Computed values

DFT-r2SCAN gives an O atom (bonded to 1 In, 1 Ga and 1 Zn at 1.84 to 2.08 Å) in InGaZnO4 in the amorphous phase (defect-free, quenched sample 7) (remark: such values missed their lab check; a learned potential made the glass) a quadrupole coupling C_Q of ¹⁷O of 3.89 MHz and a field-gradient asymmetry η of 0.41.